Calculated properties

Q: What does r2SCAN+U give for Co<sub>2</sub>FeGeO<sub>6</sub> (space group R3)?
A: The average Bader volume of Co is 8.1 Å³, the average Bader volume of Fe is 7.8 Å³, the average Bader volume of Ge is 6.1 Å³ and the average Bader volume of O is 11.0 Å³.

Q: What does r²SCAN give for O<sub>4</sub>Pb<sub>2</sub>Ti (space group Pnma)?
A: The average Bader volume of Pb is 23.4 Å³, the average Bader volume of Ti is 8.8 Å³ and the average Bader volume of O is 17.2 Å³.

Q: What does r²SCAN give for Ru<sub>5</sub>Ti<sub>4</sub>V (space group P4/mmm)?
A: The average Bader volume of Ti is 9.0 Å³, the average Bader volume of V is 9.7 Å³ and the average Bader volume of Ru is 19.2 Å³.

Q: What does r2SCAN+U give for Cl<sub>7</sub>Cs<sub>2</sub>Pu<sub>2</sub> (space group Cmmm)?
A: The average Bader volume of Cs is 38.7 Å³, the average Bader volume of Pu is 22.6 Å³ and the average Bader volume of Cl is 33.7 Å³.

Task: estimate the r2SCAN+rVV10 result for Cl<sub>6</sub>GeRbSc (space group P312).
Answer: average Bader volume of Rb 28.8 Å³, average Bader volume of Sc 9.7 Å³, average Bader volume of Ge 16.1 Å³ and average Bader volume of Cl 33.6 Å³

Q: What does r2SCAN+U give for Fe<sub>2</sub>GeO<sub>5</sub> (space group Cmcm)?
A: The average Bader volume of Fe is 8.1 Å³, the average Bader volume of Ge is 6.3 Å³ and the average Bader volume of O is 13.2 Å³.

Task: estimate the r²SCAN result for HfTa2Mo3 (space group P4/mmm).
Answer: average Bader volume of Hf 14.6 Å³, average Bader volume of Ta 15.7 Å³ and average Bader volume of Mo 18.9 Å³

Task: estimate the r²SCAN result for CoNiY<sub>3</sub> (space group C2/m).
Answer: average Bader volume of Y 20.8 Å³, average Bader volume of Co 28.6 Å³ and average Bader volume of Ni 23.4 Å³

Q: What does r²SCAN give for As<sub>4</sub>SbSn<sub>3</sub> (space group Cmmm)?
A: The average Bader volume of Sn is 22.1 Å³, the average Bader volume of Sb is 24.2 Å³ and the average Bader volume of As is 25.4 Å³.

Task: estimate the r2SCAN+U result for O<sub>20</sub>VZr<sub>9</sub> (space group P1).
Answer: average Bader volume of Zr 10.1 Å³, average Bader volume of V 7.3 Å³ and average Bader volume of O 12.5 Å³

Q: What does r²SCAN give for Ga<sub>4</sub>La<sub>3</sub>Ni<sub>2</sub> (space group C2/m)?
A: The average Bader volume of La is 22.5 Å³, the average Bader volume of Ni is 19.7 Å³ and the average Bader volume of Ga is 21.9 Å³.

Task: estimate the r²SCAN result for CaEu<sub>2</sub>NbO<sub>6</sub> (space group P2<sub>1</sub>/c).
Answer: average Bader volume of Ca 11.1 Å³, average Bader volume of Eu 16.5 Å³, average Bader volume of Nb 8.8 Å³ and average Bader volume of O 13.9 Å³

Q: What does r²SCAN give for Si<sub>6</sub>Sr (space group Cmcm)?
A: The average Bader volume of Sr is 18.3 Å³ and the average Bader volume of Si is 19.4 Å³.

Q: What does r2SCAN+U give for InLiMo<sub>3</sub>O<sub>8</sub> (space group P3m1)?
A: The average Bader volume of Li is 2.9 Å³, the average Bader volume of In is 11.7 Å³, the average Bader volume of Mo is 9.8 Å³ and the average Bader volume of O is 12.4 Å³.

Task: estimate the r²SCAN result for Ca<sub>3</sub>CuNi (space group P2<sub>1</sub>/m).
Answer: average Bader volume of Ca 17.6 Å³, average Bader volume of Ni 29.5 Å³ and average Bader volume of Cu 46.5 Å³

Task: estimate the r2SCAN+U result for MgCo4O8 (space group C2/m).
Answer: average Bader volume of Mg 4.6 Å³, average Bader volume of Co 6.9 Å³ and average Bader volume of O 11.8 Å³

Q: What does r²SCAN give for MgAg2 (space group I4/mmm)?
A: The average Bader volume of Mg is 6.2 Å³ and the average Bader volume of Ag is 23.4 Å³.

Task: estimate the r2SCAN+rVV10 result for CaLaAuSe3 (space group Cmcm).
Answer: average Bader volume of Ca 14.7 Å³, average Bader volume of La 21.0 Å³, average Bader volume of Au 24.0 Å³ and average Bader volume of Se 31.4 Å³

Q: What does r²SCAN give for IrPS (space group P2<sub>1</sub>/c)?
A: The average Bader volume of Ir is 16.6 Å³, the average Bader volume of P is 13.7 Å³ and the average Bader volume of S is 16.7 Å³.

Q: What does r²SCAN give for LuPd<sub>4</sub>Sc<sub>2</sub>Si<sub>4</sub> (space group Immm)?
A: The average Bader volume of Lu is 15.0 Å³, the average Bader volume of Sc is 10.5 Å³, the average Bader volume of Pd is 19.1 Å³ and the average Bader volume of Si is 16.8 Å³.

Task: estimate the r²SCAN result for S<sub>2</sub>Sc<sub>5</sub>Se<sub>5</sub> (space group C2/m).
Answer: average Bader volume of Sc 10.9 Å³, average Bader volume of Se 29.4 Å³ and average Bader volume of S 27.3 Å³

Q: What does r²SCAN give for Bi<sub>6</sub>CrO<sub>12</sub> (space group R-3)?
A: The average Bader volume of Bi is 18.2 Å³, the average Bader volume of Cr is 6.3 Å³ and the average Bader volume of O is 13.6 Å³.

Q: What does r²SCAN give for MnNi<sub>6</sub>Zn<sub>2</sub> (space group Fmmm)?
A: The average Bader volume of Mn is 10.5 Å³, the average Bader volume of Ni is 11.5 Å³ and the average Bader volume of Zn is 11.2 Å³.

Q: What does r²SCAN give for Ca2Sb2O5 (space group Pnma)?
A: The average Bader volume of Ca is 12.4 Å³, the average Bader volume of Sb is 20.7 Å³ and the average Bader volume of O is 16.2 Å³.

Q: What does r²SCAN give for Ba2B12H12 (space group Fm-3)?
A: The average Bader volume of Ba is 28.7 Å³, the average Bader volume of B is 6.6 Å³ and the average Bader volume of H is 12.2 Å³.

Task: estimate the r²SCAN result for Li3Pd (space group Fm-3m).
Answer: average Bader volume of Li 3.7 Å³ and average Bader volume of Pd 46.8 Å³

Q: What does r²SCAN give for Pd<sub>12</sub>VY<sub>3</sub> (space group P4/mmm)?
A: The average Bader volume of Y is 13.1 Å³, the average Bader volume of V is 10.4 Å³ and the average Bader volume of Pd is 17.9 Å³.

Task: estimate the r²SCAN result for Hf<sub>2</sub>N<sub>2</sub>O (space group P1).
Answer: average Bader volume of Hf 10.7 Å³, average Bader volume of O 12.9 Å³ and average Bader volume of N 14.6 Å³

Q: What does r2SCAN+rVV10 give for Be<sub>2</sub>Cl<sub>8</sub>NaTl<sub>3</sub> (space group P-3m1)?
A: The average Bader volume of Na is 8.4 Å³, the average Bader volume of Tl is 31.0 Å³, the average Bader volume of Be is 1.8 Å³ and the average Bader volume of Cl is 30.5 Å³.

Q: What does r²SCAN give for CoHoIn<sub>5</sub> (space group P4/mmm)?
A: The average Bader volume of Ho is 17.5 Å³, the average Bader volume of Co is 15.7 Å³ and the average Bader volume of In is 23.9 Å³.

Task: estimate the r2SCAN+rVV10 result for Br<sub>5</sub>Cs<sub>2</sub>Cu (space group I4mm).
Answer: average Bader volume of Cs 36.8 Å³, average Bader volume of Cu 12.8 Å³ and average Bader volume of Br 36.1 Å³

Q: What does r2SCAN+rVV10 give for H<sub>8</sub>MoN<sub>2</sub>S<sub>4</sub> (space group Pnma)?
A: The average Bader volume of N is 15.2 Å³, the average Bader volume of H is 2.9 Å³, the average Bader volume of Mo is 14.5 Å³ and the average Bader volume of S is 32.9 Å³.